Simulation summary

[r2SCAN] CaAuAgIn (F-43m): DOS near EF (about ±0.2 eV) = 0.379 states/eV per atom, average Fermi velocity = 9.138 10⁵ m/s
[r2SCAN+rVV10] Pd8GaGe2 (Immm), cadmium-on-palladium substitution (next to 2 Ga, 2 Ge and 7 Pd), 12.5% Cd-doped: DOS near EF (about ±0.4 eV) = 0.282 states/eV per atom
[LDA] ordered PuSe0.25S0.75 (Pm-3m), neutral vacant plutonium site (next to 6 S), 32-atom cell, chemical potentials of the pure elements (remark: doubtful: it includes the strain energy of another functional's geometry): formation enthalpy = 2.69 eV
[PBEsol] Sr6AlSb2 (P-62m), (10-10) surface, 7.5 Å film: average nearest-neighbor distance = 3.253 angstrom, vertical distance between the film's topmost and bottommost nuclei = 6.169 angstrom, shortest nearest-neighbor distance = 3.212 angstrom
[PBEsol] HfTi2VO8, thin film exposing the (001) face, thickness t ≈ 10 Å (ordered-cell indices): lattice parameter a = 5.974 angstrom, b = 6.534 angstrom, average nearest-neighbor distance = 1.873 angstrom, thickness t measured between outermost atomic centres = 9.132 angstrom
[r2SCAN] La3CdAlS7 (P6_3), neutral vacant sulfur site (site 2 of 3), supercell size: 24 atoms: calculated width of the largest electronic gap close to EF = 1.789 eV, calculated occupied-unoccupied gap = 1.789 eV
[PBEsol+DMFT] Ni4Al (Imma), (001) surface plane, slab thickness = 5.9 Å: largest paramagnetic-state d-shell local moment at long times = 0.360 μB, max. instantaneous d moment = 1.014 μB, effective mass enhancement = 2.180
[r2SCAN] Pt3Ag2 (I4/mmm), (110) surface plane, slab thickness = 7.8 Å: work function Φ = 5.00 eV
[PBEsol] aluminate sodalite Cd4Al6O12S, neutral vacant cadmium site, supercell size: 46 atoms: total magnetic moment per cell = 2 μB, maximum local spin moment = 0.497 μB
[PET-OMat-S (machine-learned potential)] Mg3Gd2Ni2 (Cmmm): lowest q = 0 optical phonon frequency ν_opt (minus sign if imaginary) = 59.33 cm^-1
[HSE06] body-centered cubic niobium, aluminum at a substitutional site, substituted fraction x = 1/32: ΔE_sub = -0.92 eV
[HSE06] ZrPd2Ag (P4/mmm), (110) surface plane, slab thickness = 7.3 Å (remark: doubtful: it includes the strain energy of another functional's geometry): surface energy γ = 1.37 J m-2
[r2SCAN] Ba3MnN3 (P63/m), (0001) surface, 5.4 Å film (remark: doubtful): magnetic moment per atom = 0.14 μ_B/atom
[BEEF-vdW] ordered W0.75Mo0.25Si2 (P4/mmm), neutral vacant tungsten site (site 1 of 2), supercell size: 48 atoms: DOS near EF (about ±0.4 eV) = 0.170 states/eV per atom
[r2SCAN] CoAl3 (P42/mnm), (100) surface, 6.2 Å film: surface energy γ = 2.05 J m-2
[r2SCAN+SOC] ordered SnAs0.8P0.2 (I4/mmm), (110) surface plane, slab thickness = 11.3 Å: DOS near EF (about ±0.2 eV) = 0.370 states/eV per atom